Compound; Symmetry; Case; Method; Remark; Result
ordered In0.5Al0.5P; P-4m2; Bi_P, Δμi = 0 for all elements, relative to the elemental phases; hybrid DFT (HSE06); "not converged with the cell's size; not checked against measurements"; defect formation energy at the valence band maximum (q = +1) 1.47 eV
gas-phase ligand exchange between RuHCl(CO)3 and BH3 to form RuH2(CO)3 and BH2Cl; -; -; ωB97X-D3(BJ); -; "reacting Ru-Cl bond length in reactant 1 2.33 Å; Mayer's bond order for the reacting ruthenium-chlorine bond in the first-listed reactant 0.82; atomic charge of Ru in the first reactant from Hirshfeld population analysis 0.27 e; internuclear distance of the reacting B–H bond in the second reactant 1.20 Å; BO_Mayer(B–H) of the reacting bond in reactant 2 0.98; B Hirshfeld charge (reactant 2) 0.18 e"
bare β-Ga2O3(010); -; ordered monolayer of the thiol C12H26S (R-SH → RS* + H*, R = dodecyl, H* on a surface anion), 1.46 molecules per nm², 1 per cell; rev-vdW-DF2; "this kind of calculation missed its lab check; such changes were mostly too negative"; work function change upon coating (vacuum level shift, no band bending) -1.34 eV
amorphous In-Ga-Zn-O (In:Ga:Zn = 3:2:1); -; Zn atom (bonded to 4 O at 1.88 to 2.03 Å), quenched structure 5, no defects; HSE06 on r²SCAN geometries; "such values missed their lab check; a learned potential made the glass"; ⁶⁷Zn quadrupolar coupling constant C_Q -23.7 MHz
gaseous OF; -; name: oxygen monofluoride; binary-encounter-Bethe (BEB) theory on G0W0 levels//ωB97X-D3(BJ); not checked against measurements; "electron-impact total ionization cross section (TICS) at 15 eV 0.0611 Å²; electron-impact total ionization cross section (TICS) at 20 eV 0.349 Å²; electron-impact total ionization cross section (TICS) at 30 eV 1.17 Å²; electron-impact total ionization cross section (TICS) at 50 eV 2.14 Å²; electron-impact total ionization cross section (TICS) at 70 eV 2.57 Å²; electron-impact total ionization cross section (TICS) at 100 eV 2.78 Å²"
regular In–O bond near the Al2O3/cation-terminated In0.5Ga0.5As(001) interface; -; 0.5 Å into the amorphous Al2O3 from interface 1, the upper cation-terminated (001) face of In0.5Ga0.5As against Al2O3, total charge 0, reaction: In-O + H2O → In-OH + H-O; hybrid DFT (HSE06); "one path at one site in one model; not checked against measurements"; forward activation energy 0.47 eV
pristine In0.5Ga0.5As (110) facet; -; F atom (bonded to As of the surface) of reacted XeF2 (split into Xe (with no bond to the surface), F (on Ga) and F (on As)), surface coverage 0.69 nm⁻²; r²SCAN ΔSCF on r²SCAN+rVV10 geometries; "its lab check passed, but had no case like this; the alloy is an ordered stand-in; other products may be lower"; F 1s binding energy (referenced to the vacuum level of the adsorbate-free surface, calibrated to one measured line) 689.26 eV
ordered Hf0.5Zr0.5O2; Pc; S_O, 2Hf+1Zr-coordinated O site (mean 2.11 Å), net spin polarization 1 μB in the +3 charge state and 0 μB in the +2 charge state, +3 state taken in its metastable configuration; DFT (r2SCAN); "one charge is never the lowest (negative U); one charge would lose its carrier to a band; such values missed their lab check"; "1D effective phonon energy ħΩ, charge +3, +3/+2 CCD 23 meV; structural relaxation energy of the q = +2 state from the atomic positions of the q = +3 state 1.00 eV; Huang–Rhys factor on the q = +2 potential energy surface, starting from the q = +3 structure 28; 1D effective phonon energy ħΩ, charge +2, +3/+2 CCD 29 meV; emission FWHM at 0 K for electron capture in charge state +3 0.54 eV"
one additional He atom incorporated in an amorphous Ti37Al27C36 matrix; -; ensemble average over cells; r²SCAN on a learned potential's geometries; a learned potential made the glass; ⟨a⟩ along the easiest percolating path 1.7 Å
clean Ni(111); -; ordered monolayer of the phosphonic acid C11H26NO3P (R-PO(OH)2 → RPO3H* + ½ H2, R = 11-aminoundecyl), molecular coverage 4.81 nm⁻², 1 per periodic cell; optB88-vdW on rev-vdW-DF2 geometries; "this kind of calculation missed its lab check; such changes were mostly too negative; noisy by about 0.05 eV"; WF shift vs. uncoated substrate -1.83 eV
ZrO2; Pca21; Nb on Zr's site, in the growth that favours it most, with chemical potentials relative to the elements of -0.82 eV for Nb and -3.63 eV for Zr; r²SCAN with HSE06 band edges; not checked against measurements; "defect formation energy at the valence band maximum (q = -2) 10.20 eV; defect formation energy at the valence band maximum (q = -3) 15.17 eV; defect formation energy at the valence band maximum (q = -4) 20.26 eV"
InGaZnO4; P2/m; F_i-Li_Zn pair, Ga and Zn ordered in rows, charge +1, spin 3/2, about C1 symmetry, nucleus: In with 6 O at 2.15 to 2.25 Å, 5.08 Å from the atom with the most spin; DD-PBE0 on HSE06 geometries; the isotropic part lacks core polarization; "¹¹⁵In isotropic hyperfine constant -4.09 MHz; axial component of the ¹¹⁵In hyperfine tensor, (A∥ − a_iso)/2 0.09 MHz"